Simulation summary

When the reaction Hf* + 4 Cl* + Hacac(g) → Hf vacancy + HfCl3(acac)(g) + HCl(g) at a top Hf atom (originally bonded to 4 O and 3 Cl) on m-HfO2(-111) chlorinated to 9.2 Cl per nm² (surface area of 1.31 nm² per cell) is calculated with RPBE//r2SCAN+rVV10 (remark: r2SCAN+rVV10 missed its lab check on which materials etch; includes the strain of a crowded layer; may include a rearrangement of the surface), the energy change of the overall reaction per etched atom is -2.54 eV.

We ran HSE06 on r2SCAN geometries on an O atom (bonded to 1 Ga and 2 Zn; 3.61 Å from the defect) at an O vacancy holding one H (charge +1; as H on metal; the missing O was bonded to 1 In and 2 Ga; nearest metals In at 2.0 Å, Ga at 2.7 Å, Ga at 2.9 Å, Zn at 3.2 Å and Zn at 3.3 Å) in low-density amorphous InGaZnO4 (4.75 g/cm³) (remark: such values missed their lab check; a learned potential made the glass; includes a lasting rearrangement of the glass) and found that its electric quadrupole coupling constant C_Q of the O-17 nucleus is 5.38 MHz.